LiAgInGaS₄ (C2, no. 5) was studied in r2SCAN meta-GGA, where its average volume per atom equals 22 Å^3/atom.
LiAlSiGeO₆ (P2, no. 3) was studied in HLE16, where its electron effective mass m* equals 0.67 mₑ.
Substitutional P on the C site in dichromium carbide (R3̄m, no. 166) (8.33% P-doped) was studied in r2SCAN meta-GGA, where its lattice parameter a equals 2.827 angstrom, its cell length c equals 12.86 angstrom, its doped-site bond distance d_avg, averaged over the 6 nearest neighbours equals 2.258 angstrom and its ΔV/V (per-atom volumes) equals 2.405 %.
Sb substituting for Zn in Sr2ZnSi2O7 (P-421m) (1 in 4) was studied in r2SCAN meta-GGA, where its calculated E_LUMO − E_HOMO equals 1.348 eV.
Within MVS, neutral interstitial C in VIrRh₂ (P4/mmm, no. 123) (supercell of 32 atoms) is found to have a D(E) averaged from about 0.4 eV below to about 0.4 eV above EF of 0.697 states/eV per atom.
A neutral Co-on-Ga antisite defect (8-fold site) in FeCo₄Ga₃ (P4/mmm, no. 123) (supercell of 32 atoms) was studied in r²SCAN+rVV10, where its D(E) averaged from about 0.4 eV below to about 0.4 eV above EF equals 0.444 states/eV per atom, its electron spin polarization in an energy window around EF equals -9.35 % and its largest on-site spin moment equals 3.036 μB.
Within DFT-LDA, Ge₃C₂ (Imm2, no. 44) is found to have a D(E) averaged from about 0.2 eV below to about 0.2 eV above EF of 0.061 states/eV per atom.
Zr substituting for Hf in Hf3Ti3GeSi2 (P31m) (1 in 9) was studied in optB88-vdW (remark: doubtful: it includes the strain energy of another functional's geometry), where its ΔE_sub equals -0.2 eV.
Within r2SCAN meta-GGA, the IrRhPd (0001) surface (P3̄m1, no. 164) (thickness t = 13.3 Å) is found to have a workfunction of 5.0 eV.
the ZrTiCu (1 0 0) surface (P4/nmm, no. 129) (thickness t = 6.1 Å) was studied in DFT-LDA, where its workfunction equals 3.8 eV.
Within OFR2, substitutional Sc on the Hf site (site 2 of 4) in ordered HfS₁.₂₅Se₀.₇₅ (P3m1, no. 156) (1 in every 12 substituted) (remark: doubtful) is found to have a calculated largest energy gap near the Fermi level of 0.334 eV.
PdSe (P63/mmc) was studied in vdW-DF-cx, where its D(E) averaged from about 0.4 eV below to about 0.4 eV above EF equals 0.546 states/eV per atom.
The (110) surface of YPdAuIn (F-43m) (4.8 Å film) was studied in r2SCAN meta-GGA (remark: doubtful), where its D(E) averaged from about 0.2 eV below to about 0.2 eV above EF equals 0.580 states/eV per atom.
Ge₂C₃ (Cm, no. 8) was studied in GFN1-xTB (tight binding), where its average volume per atom equals 11 Å^3/atom.
The (10-10) surface of FeCo3Pd2 (P-3m1) (4.5 Å film) was studied in r²SCAN+rVV10, where its calculated energy gap equals 0.0 eV.
Within r²SCAN+D3(BJ)-ATM, a neutral Cu-on-Te antisite defect in Cu₂ZnSiSe₃Te (Cm, no. 8) (32-atom cell, chemical potentials of the pure elements) is found to have an energy of formation of 2.9 eV.
Zr₃Au₂Zn₄ (C2/m, no. 12) was studied in optB88-vdW, where its D(E) averaged from about 0.2 eV below to about 0.2 eV above EF equals 0.653 states/eV per atom.
CuAu₃InSb (R3m, no. 160) was studied in r2SCAN meta-GGA, where its D_calc equals 12.78 g/cm³, its average nearest-neighbor distance equals 2.807 angstrom, its lattice parameter a equals 5.583 angstrom, its cell length c equals 12.87 angstrom, its mean bond length at the Cu site for 6-fold coordination equals 2.683 angstrom and its mean bond length at the Au site for 6-fold coordination equals 2.755 angstrom.
Neutral interstitial N in VNi₂Al₃ (P4/mmm, no. 123) (24-atom cell, chemical potentials of the pure elements) was studied in vdW-DF2, where its energy of formation equals -1.2 eV.
NiPtTe₁₀ (C2/m, no. 12) was studied in r2SCAN meta-GGA, where its average volume per atom equals 30 Å^3/atom.
Within sX-LDA, a two-dimensional (2D) nanosheet of MnPt₂Se₆ (remark: doubtful: the k-mesh, or the interpolation on it, may be too coarse) is found to have a calculated largest energy gap near the Fermi level of 0.406 eV.
Within HSE06 hybrid DFT, substitutional Al on the Pt site (next to 11 Pt and 1 Rh) in RhPt₈ (I4/mmm, no. 139) (1 in every 24 substituted) is found to have a D(E) averaged from about 0.4 eV below to about 0.4 eV above EF of 1.069 states/eV per atom.
Within BEEF-vdW, a film with its surfaces parallel to the (110) planes of PdCuZnAl (roughly 11 Å in thickness, outermost Al sites occupied by In) is found to have a D(E) averaged from about 0.2 eV below to about 0.2 eV above EF of 0.321 states/eV per atom.
Ba₂OsH₆ (Fm3̄m, no. 225) was studied in HSE06 hybrid DFT, where its calculated direct band gap equals 3.422 eV.
Within DFT (PBEsol), a film with its surfaces parallel to the (001) planes of AgSnMnTe₃ (film thickness ~9 Å, plane indexed on the ordered lattice, S replacing the outermost Te atoms) is found to have a largest on-site spin moment of 3.813 μB.
the LaRhAsF (1 0 1) surface (P4/nmm, no. 129) (thickness t = 3.6 Å) was studied in r2SCAN meta-GGA, where its average nearest-neighbor distance equals 2.378 angstrom, its slab thickness between the outermost nuclei equals 3.577 angstrom and its shortest interatomic distance equals 2.353 angstrom.
Within r2SCAN meta-GGA, the MgCd₄SeTe₄ (0 1 0) surface (Cm, no. 8) (thickness t = 9.1 Å) is found to have an E_vac − E_CBM of 3.7 eV.
Within DFT (PBEsol), a neutral Y vacancy defect (site 1 of 3) in MgY₃Ag₄ (P4/mmm, no. 123) (32-atom cell, chemical potentials of the pure elements) is found to have an energy of formation of 1.9 eV.
the LaRh₂ (101̄0) surface (P6₃/mmc, no. 194) (thickness t = 9.3 Å) was studied in HSE06 hybrid DFT, where its D(E) averaged from about 0.2 eV below to about 0.2 eV above EF equals 0.486 states/eV per atom.
PdCu (R3̄m, no. 166) was studied in r²SCAN+rVV10, where its D(E) averaged from about 0.4 eV below to about 0.4 eV above EF equals 0.508 states/eV per atom.
Within r2SCAN meta-GGA, the (100) surface of SrCuGa2Al (I-4m2) (8.4 Å film) is found to have a γ_surf of 1.1 J m-2.
A two-dimensional (2D) nanosheet of ZrPt₄S₅Se₅ (Cm, no. 8) (2-layer stack) was studied in r²SCAN+D3(BJ), where its cleavage energy Ecl equals 0.4 J m-2.